Calculated properties

Calculations on α-PbO2-type O2Ti with r²SCAN yield a lattice contribution to the thermal conductivity along a at 300 K (Boltzmann transport, r2SCAN functional) of 8.03 W/mK, a component of the lattice thermal conductivity tensor along b at 300 K (DFT-r2SCAN, BTE) of 5.61 W/mK, a phonon thermal conductivity along the c axis at 300 K from r2SCAN Boltzmann transport calculations of 9.09 W/mK, a phonon MFP at 50% of cumulative κ_L at 300 K from the Boltzmann transport equation with r2SCAN of 21.2 nm, a directionally averaged lattice thermal conductivity κ_l at 300 K for a monoisotopic composition (Peierls–Boltzmann equation, r2SCAN) of 7.63 W/mK and a 4ph scattering rate Γ_4ph normalised by the total rate for heat-carrying modes at 300 K (BTE with r2SCAN force constants) of 6.5 %. Experimentally, O2Ti (phase not stated) has a thermal conductivity of 0.1 W/(cm K) (along c, 300 K, lattice part, approximate value). Experimentally, O2Ti (rutile, P42/mnm) has a thermal conductivity of 8.8 W/(m K) (single crystal, in the basal plane, 313 K).

Calculations on ordered Mg0.4Cd0.6Se [I-4m2, #119] with r²SCAN yield a lattice contribution to the thermal conductivity along a at 300 K (Boltzmann transport, r2SCAN functional) of 6.06 W/mK, a component of the lattice thermal conductivity tensor along b at 300 K (DFT-r2SCAN, BTE) of 6.06 W/mK, a phonon thermal conductivity along the c axis at 300 K from r2SCAN Boltzmann transport calculations of 4.31 W/mK, a phonon MFP at 50% of cumulative κ_L at 300 K from the Boltzmann transport equation with r2SCAN of 84.0 nm, a directionally averaged lattice thermal conductivity κ_l at 300 K for a monoisotopic composition (Peierls–Boltzmann equation, r2SCAN) of 5.61 W/mK and a 4ph scattering rate Γ_4ph normalised by the total rate for heat-carrying modes at 300 K (BTE with r2SCAN force constants) of 21.0 %.

Calculations on Al4O8Ti [C2/m, #12] with r²SCAN yield a lattice contribution to the thermal conductivity along a at 300 K (Boltzmann transport, r2SCAN functional) of 10.81 W/mK, a component of the lattice thermal conductivity tensor along b at 300 K (DFT-r2SCAN, BTE) of 30.54 W/mK, a phonon thermal conductivity along the c axis at 300 K from r2SCAN Boltzmann transport calculations of 14.16 W/mK, a phonon MFP at 50% of cumulative κ_L at 300 K from the Boltzmann transport equation with r2SCAN of 33.5 nm, a directionally averaged lattice thermal conductivity κ_l at 300 K for a monoisotopic composition (Peierls–Boltzmann equation, r2SCAN) of 18.87 W/mK and a 4ph scattering rate Γ_4ph normalised by the total rate for heat-carrying modes at 300 K (BTE with r2SCAN force constants) of 5.9 %.

With r²SCAN, we obtain for ordered MgSe0.5S0.5 [P-4m2, #115] a lattice contribution to the thermal conductivity along a at 300 K (Boltzmann transport, r2SCAN functional) of 22.04 W/mK, a component of the lattice thermal conductivity tensor along b at 300 K (DFT-r2SCAN, BTE) of 22.04 W/mK, a phonon thermal conductivity along the c axis at 300 K from r2SCAN Boltzmann transport calculations of 17.10 W/mK, a phonon MFP at 50% of cumulative κ_L at 300 K from the Boltzmann transport equation with r2SCAN of 99.4 nm, a directionally averaged lattice thermal conductivity κ_l at 300 K for a monoisotopic composition (Peierls–Boltzmann equation, r2SCAN) of 21.83 W/mK and a 4ph share of heat-carrying phonon scattering at T = 300 K in r2SCAN of 10.4 %.

With r²SCAN, we obtain for Ba2HfO4 [I4/mmm, #139] a lattice contribution to the thermal conductivity along a at 300 K (Boltzmann transport, r2SCAN functional) of 5.12 W/mK, a component of the lattice thermal conductivity tensor along b at 300 K (DFT-r2SCAN, BTE) of 5.12 W/mK, a phonon thermal conductivity along the c axis at 300 K from r2SCAN Boltzmann transport calculations of 3.54 W/mK, a phonon MFP at 50% of cumulative κ_L at 300 K from the Boltzmann transport equation with r2SCAN of 28.5 nm, a directionally averaged lattice thermal conductivity κ_l at 300 K for a monoisotopic composition (Peierls–Boltzmann equation, r2SCAN) of 4.60 W/mK and a 4ph scattering rate Γ_4ph normalised by the total rate for heat-carrying modes at 300 K (BTE with r2SCAN force constants) of 12.9 %.

With r²SCAN, we obtain for SrNb2O4 [Pbcm] a lattice contribution to the thermal conductivity along a at 300 K (Boltzmann transport, r2SCAN functional) of 28.96 W/mK, a component of the lattice thermal conductivity tensor along b at 300 K (DFT-r2SCAN, BTE) of 8.79 W/mK, a phonon thermal conductivity along the c axis at 300 K from r2SCAN Boltzmann transport calculations of 25.36 W/mK, a phonon MFP at 50% of cumulative κ_L at 300 K from the Boltzmann transport equation with r2SCAN of 35.0 nm, a directionally averaged lattice thermal conductivity κ_l at 300 K for a monoisotopic composition (Peierls–Boltzmann equation, r2SCAN) of 21.36 W/mK and a 4ph scattering rate Γ_4ph normalised by the total rate for heat-carrying modes at 300 K (BTE with r2SCAN force constants) of 2.7 %.

Calculations on AgZn2InPo4 [I-42m] with r²SCAN (remark: without scattering by electrons) yield a lattice contribution to the thermal conductivity along a at 300 K (Boltzmann transport, r2SCAN functional) of 2.06 W/mK, a component of the lattice thermal conductivity tensor along b at 300 K (DFT-r2SCAN, BTE) of 2.06 W/mK, a phonon thermal conductivity along the c axis at 300 K from r2SCAN Boltzmann transport calculations of 1.76 W/mK, a directionally averaged lattice thermal conductivity κ_l at 300 K for a monoisotopic composition (Peierls–Boltzmann equation, r2SCAN) of 1.97 W/mK and a highest principal lattice thermal conductivity (LTC) at 300 K from an r2SCAN phonon BTE calculation of 2.06 W/mK.

Calculations on Ba3SiO5 [I4/mcm] with r²SCAN yield a lattice contribution to the thermal conductivity along a at 300 K (Boltzmann transport, r2SCAN functional) of 1.41 W/mK, a component of the lattice thermal conductivity tensor along b at 300 K (DFT-r2SCAN, BTE) of 1.41 W/mK, a phonon thermal conductivity along the c axis at 300 K from r2SCAN Boltzmann transport calculations of 1.30 W/mK, a phonon MFP at 50% of cumulative κ_L at 300 K from the Boltzmann transport equation with r2SCAN of 2.0 nm, a directionally averaged lattice thermal conductivity κ_l at 300 K for a monoisotopic composition (Peierls–Boltzmann equation, r2SCAN) of 1.38 W/mK and a 4ph scattering rate Γ_4ph normalised by the total rate for heat-carrying modes at 300 K (BTE with r2SCAN force constants) of 25.6 %.

With r²SCAN, we obtain for La2CrO6 [C2/c] a lattice contribution to the thermal conductivity along a at 300 K (Boltzmann transport, r2SCAN functional) of 1.50 W/mK, a component of the lattice thermal conductivity tensor along b at 300 K (DFT-r2SCAN, BTE) of 2.33 W/mK, a phonon thermal conductivity along the c axis at 300 K from r2SCAN Boltzmann transport calculations of 2.64 W/mK, a phonon MFP at 50% of cumulative κ_L at 300 K from the Boltzmann transport equation with r2SCAN of 11.9 nm, a directionally averaged lattice thermal conductivity κ_l at 300 K for a monoisotopic composition (Peierls–Boltzmann equation, r2SCAN) of 2.12 W/mK and a 4ph scattering rate Γ_4ph normalised by the total rate for heat-carrying modes at 300 K (BTE with r2SCAN force constants) of 20.3 %.

With r²SCAN+rVV10, we obtain for β-Ga2Se3 [Cc] a lattice contribution to the thermal conductivity along a at 300 K (Boltzmann transport, r2SCAN functional) of 5.62 W/mK, a component of the lattice thermal conductivity tensor along b at 300 K (DFT-r2SCAN, BTE) of 4.30 W/mK, a phonon thermal conductivity along the c axis at 300 K from r2SCAN Boltzmann transport calculations of 6.18 W/mK, a phonon MFP at 50% of cumulative κ_L at 300 K from the Boltzmann transport equation with r2SCAN of 74.2 nm, a directionally averaged lattice thermal conductivity κ_l at 300 K for a monoisotopic composition (Peierls–Boltzmann equation, r2SCAN) of 5.36 W/mK and a 4ph scattering rate Γ_4ph normalised by the total rate for heat-carrying modes at 300 K (BTE with r2SCAN force constants) of 9.5 %. As measured, Ga2Se3 (phase not stated) has a thermal conductivity of 0.5 W/(m K) (298 K) and a thermal conductivity of 0.005 W/(cm K) (298 K, lattice part).

With r²SCAN, we obtain for BBaS3 [P1, #1] a lattice contribution to the thermal conductivity along a at 300 K (Boltzmann transport, r2SCAN functional) of 0.56 W/mK, a component of the lattice thermal conductivity tensor along b at 300 K (DFT-r2SCAN, BTE) of 0.60 W/mK, a phonon thermal conductivity along the c axis at 300 K from r2SCAN Boltzmann transport calculations of 0.55 W/mK, a phonon MFP at 50% of cumulative κ_L at 300 K from the Boltzmann transport equation with r2SCAN of 12.6 nm, a directionally averaged lattice thermal conductivity κ_l at 300 K for a monoisotopic composition (Peierls–Boltzmann equation, r2SCAN) of 0.59 W/mK and a 4ph scattering rate Γ_4ph normalised by the total rate for heat-carrying modes at 300 K (BTE with r2SCAN force constants) of 20.0 %.

Calculations on As3LaZn3 [Pnma, #62] with r²SCAN yield a lattice contribution to the thermal conductivity along a at 300 K (Boltzmann transport, r2SCAN functional) of 1.21 W/mK, a component of the lattice thermal conductivity tensor along b at 300 K (DFT-r2SCAN, BTE) of 2.77 W/mK, a phonon thermal conductivity along the c axis at 300 K from r2SCAN Boltzmann transport calculations of 1.56 W/mK, a phonon MFP at 50% of cumulative κ_L at 300 K from the Boltzmann transport equation with r2SCAN of 30.4 nm, a directionally averaged lattice thermal conductivity κ_l at 300 K for a monoisotopic composition (Peierls–Boltzmann equation, r2SCAN) of 1.86 W/mK and a 4ph scattering rate Γ_4ph normalised by the total rate for heat-carrying modes at 300 K (BTE with r2SCAN force constants) of 7.5 %.